We ran r²SCAN on Sr2RuH6 (Fm-3m, no. 225) (window: 1600 2800) and found that its frequency of the most intense Raman mode in the 1600–2800 cm⁻¹ range is 1786 1/cm, its Raman scattering efficiency of the strongest peak in the 1600–2800 cm⁻¹ range is 323.9 10⁻⁹ per cm and steradian, its Raman efficiency summed over all non-longitudinal modes between 1600 and 2800 cm⁻¹ is 325.6 10⁻⁹ per cm and steradian, its area fraction of the most intense Raman band in the 1600–2800 cm⁻¹ range among all bands above 50 cm⁻¹ (excluding longitudinal modes) is 30 % and its maximum zone-center phonon frequency without the nonanalytic correction is 1786 1/cm.